Computed values

Task: estimate the r2SCAN result for VTa₇Li₈O₂₄ in P1.
Answer: E_form -2.77 eV per atom

Q: What does r2SCAN give for IrLa₅Se₄(001) in I4/mmm?
A: The surface energy is 0.45 J m-2.